Calculated properties

Within r2SCAN meta-GGA, the (100) surface of Sc2Mg2CuAgAu2 (space group P-4m2) (ending in ScMgCuAu over ScMgAgAu) is found to have a work function of 3.71 eV. The (111) surface plane of TbCu4In (space group F-43m, No. 216) (terminated by 3 Cu over In) was studied in r2SCAN meta-GGA, where its work function equals 4.22 eV. The (001) surface of La2MgO4 (space group Cmce) (ending in half a plane of O over O) was studied in r2SCAN meta-GGA, where its energy of occupied surface states above the valence band maximum equals 0.33 eV and its direction-averaged surface stress (tensile positive) equals 0.3 N/m. Within r2SCAN meta-GGA, a SrPd$_3$O$_4$(111) slab (space group Pm-3n) (Pd$_3$O$_4$ termination above Sr) is found to have a work function of 5.05 eV. A copper vacancy defect in 2H delafossite YCuO$_2$ was studied in r2SCAN with HSE06 band edges (remark: further charges may be stable), where its (0/-) level relative to the valence band maximum equals 0.58 eV and its (0/-) level's depth below the conduction band minimum equals 3.37 eV. a MgAl$_2$Si$_2$(10-10) slab (space group P-3m1) (a half layer of Mg termination above AlSi) was studied in r2SCAN meta-GGA, where its vertical relaxation of surface magnesium (negative towards the centre of the slab) equals -0.51 angstrom. Within r2SCAN+U, a neutral phosphorus vacancy defect in BaCo(PO$_4$)$_2$ (space group C2/m) (P-rich growth conditions) is found to have an E$_{form}$ of 8.86 eV. A selenium-on-cadmium antisite in Cd$_2$SeS (space group P3m1) (Wyckoff position 1b at (1/3, 2/3, 0.48)) was studied in HSE06 hybrid DFT, where its (2+/+) level relative to the valence band maximum equals 0.29 eV, its (2+/+) level's depth below the conduction band minimum equals 1.44 eV, its (+/0) level relative to the valence band maximum equals 0.62 eV, its (+/0) level's depth below the conduction band minimum equals 1.11 eV, its (0/2-) level relative to the valence band maximum equals 1.63 eV and its (0/2-) level's depth below the conduction band minimum equals 0.11 eV. a VB$_2$O$_4$(100) slab (space group C2/c) (B termination above O, from the bulk band edges) was studied in HSE06 hybrid DFT, where its ionization potential (IP) equals 5.36 eV. Tantalum replacing uranium in Li$_4$UO$_5$ (space group I4/m) was studied in r2SCAN with HSE06 band edges, where its (0/-) level relative to the valence band maximum equals 1.17 eV and its (0/-) level's depth below the conduction band minimum equals 2.86 eV. Within r2SCAN+rVV10, vanadium diselenide (space group P-3m1) is found to have a vertical distance between the top and bottom atoms of a layer of 3.07 angstrom, a layer strain upon isolation from the bulk of -0.3 %, an interlayer distance in the bulk crystal of 6.13 angstrom and a closest interlayer contact distance of 3.64 angstrom. Within r2SCAN+rVV10 with HSE06 band edges, a tin-on-potassium antisite in K$_3$PaSn$_2$S$_6$ (space group C2/m) (4g site at (0, 0.32, 0), under growth conditions most favorable to the defect) (remark: further charges may be stable) is found to have an energy of formation for net charge +1 with the electron chemical potential at the VBM of -0.52 eV and an energy of formation for net charge 0 with the electron chemical potential at the VBM of 0.98 eV. Within r2SCAN meta-GGA, a monazite-type yttrium orthophosphate(011) slab (O termination above O and YP, from the bulk band edges) is found to have a CBM depth below vacuum of 1.32 eV. Within r2SCAN with HSE06 band edges, antimony replacing germanium in pseudowollastonite-type barium germanate (space group C2/c) (Wyck. 8f, x/a = 0.12, y/b = 0.46, z/c = 0.25) is found to have a PL FWHM (300 K, hole capture, initial charge 0) of 0.78 eV. Within HSE06 hybrid DFT, arsenic replacing titanium in PZT 50/50 (space group R3m) is found to have a (+/-) level relative to the valence band maximum of 2.52 eV and a (+/-) level's depth below the conduction band minimum of 1.38 eV. Within r2SCAN+rVV10 with HSE06 band edges, aluminum replacing tin in K$_3$Na$_2$SnP$_3$ (space group Cmce) (growth conditions most conducive to defect formation) (remark: further charges may be stable) is found to have an energy of formation for net charge +1 with the electron chemical potential at the VBM of 0.47 eV, an energy of formation for net charge 0 with the electron chemical potential at the VBM of 0.59 eV and an energy of formation for net charge -1 with the electron chemical potential at the VBM of 1.41 eV. Within r2SCAN meta-GGA, a Sr$_2$Ni$_3$CuSi$_2$(0001) slab (space group P3m1) (Sr termination above Ni) is found to have a work function of 3.28 eV. Within r2SCAN+rVV10 with HSE06 band edges, an interstitial hydrogen atom in barium disulfide (space group C2/c) is found to have a ZPL energy for hole capture by the 0 charge state of 1.40 eV and a lattice reorganization energy λ (h⁺ capture, initial q = 0) of 1.06 eV. An interstitial hydrogen atom in Tl$_3$SbS$_3$ (space group R3m) (growth conditions most conducive to defect formation) was studied in r2SCAN+rVV10 with HSE06 band edges, where its formation energy with the Fermi level at midgap equals 1.15 eV. Within r2SCAN+rVV10, PuS2Br2 (space group C2/m) is found to have a smallest sulfur–sulfur separation d$_{min}$ of 2.04 angstrom, a nearest-neighbour Pu–S distance of 2.75 angstrom and a nearest-neighbour Pu–Br distance of 2.86 angstrom. Within HSE06 hybrid DFT, a Ba$_4$YSbO$_8$(101) slab (space group Cmmm) (O termination above Ba$_4$YSbO$_6$, from the bulk band edges) is found to have an ionization potential (IP) of 4.70 eV. Within r2SCAN meta-GGA, Ca2CoReO6 (space group P21/c) is found to have a heat of formation of -2.34 eV atom⁻¹. Within r2SCAN meta-GGA, a Sc$_6$GeS$_4$(001) slab (space group Cmcm) (a half layer of Sc termination above S and Sc) is found to have a vertical relaxation of surface scandium (negative towards the centre of the slab) of -0.35 angstrom. The (110) surface of Ba2BiSb2 (space group Immm) (ending in Bi over Sb) was studied in r2SCAN+rVV10, where its work function equals 4.01 eV. The (010) surface of Ca2FeRhO6 (space group P-1) (ending in CaO (out of CaO2) over O, Fe, O, CaO2 and Rh and, on the other side, ending in O (out of CaO2) over Rh) was studied in r2SCAN meta-GGA, where its averaged surface energy E$_{surf}$ equals 1.17 J/m² and its mean tensile surface stress averaged over in-plane directions equals 0.7 N/m. Within HSE06 hybrid DFT, interstitial O next to interstitial O in diamond-cubic Ge (space group Fd-3m) (remark: shallow levels aren't counted) is found to have a stable charge state for all Fermi levels in the gap of 0 e. Within HSE06 hybrid DFT, an YSc$_3$(BO$_3$)$_4$(010) slab (space group P-1) (2 O termination above YScB$_2$O$_2$, from the bulk band edges) is found to have an ionization potential (IP) of 8.02 eV. Within r2SCAN with HSE06 band edges, O vacancy in monoclinic AlNbO4 (space group C2/m) (site 4i at 0.14 0 0.03) (remark: further charges may be stable) is found to have a number of unpaired electrons (q = +2) of 0.00, a number of unpaired electrons (q = +1) of 1, a number of unpaired electrons (q = 0) of 0.00 and a number of unpaired electrons (q = -1) of 1. Dilute-limit Cu incorporation in Zr$_3$V$_3$C (space group Fd-3m) was studied in r2SCAN meta-GGA (remark: it replaces V), where its enthalpy of solution at saturation equals -0.10 eV and its ΔV equals -1.9 Å³ per solute atom. Within HSE06 hybrid DFT, a native aluminum interstitial in ScAlN$_2$ (space group Pmc2$_1$) (remark: further charges may be stable) is found to have a (3+/2+) level relative to the valence band maximum of 3.04 eV, a (3+/2+) level's depth below the conduction band minimum of 1.18 eV, a (2+/+) level relative to the valence band maximum of 3.41 eV, a (2+/+) level's depth below the conduction band minimum of 0.81 eV, a (+/0) level relative to the valence band maximum of 4.18 eV and a (+/0) level's depth below the conduction band minimum of 0.04 eV. The (10-11) surface of corundum-type In2O3 (space group R-3c) (ending in O over In, from the bulk band edges) was studied in r2SCAN meta-GGA, where its ionization potential (IP) equals 7.24 eV. As measured, In2O3 (Ia-3) has an ionisation energy of 8.15 eV. Within r2SCAN meta-GGA, a phenacite-type germanium(IV) nitride(0001) slab (Ge$_3$N$_4$ termination above Ge$_3$N$_4$, from the bulk band edges) is found to have a CBM depth below vacuum of 3.60 eV.